Computed values

one-shot HSE06 on r2SCAN+rVV10 orbitals and geometries gives a substrate-free Hf$_{0.5}$Zr$_{0.5}$O$_2$ film 6 cation layers thick, cut parallel to the (101) plane of the tetragonal P42/nmc crystal (indexed on a 3.6 × 3.6 × 5.2 Å cell, Hf and Zr in alternate planes, bare, doped with 2 Sc for Hf and 1 O vacancy per 45 Å² cell, dopants in the outermost cation layer) (remark: not checked against measurements; the doped film is only metastable) a Sc incorporation energy from bixbyite Sc$_2$O$_3$ with monoclinic HfO$_2$ formed of -0.172 eV per Sc.

r2SCAN on r2SCAN+rVV10 geometries gives a substrate-free ZrO$_2$ film 6 cation layers thick, cut parallel to the (101) plane of the tetragonal P42/nmc crystal (indexed on a 3.6 × 3.6 × 5.2 Å cell, bare, doped with 2 Sc for Zr and 1 O vacancy per 45 Å² cell, dopants in the outermost cation layer) (remark: not checked against measurements) a Sc incorporation energy from bixbyite Sc$_2$O$_3$ with monoclinic ZrO$_2$ formed of -0.026 eV per Sc and a change in vacuum-level offset upon doping (face nearer the dopants minus far face) of -0.20 eV.